Formula; Symmetry; System; Theory; Result
CuTaRuCo5; Pmm2; -; MACE-MPA-0 (machine-learned potential); bulk modulus 196 GPa
NaTaSO2; P4/mmm, tetragonal; -1% equibiaxial strain in (110); MACE-MPA-0+D3(BJ) (machine-learned potential); volume 15.3 Å³/atom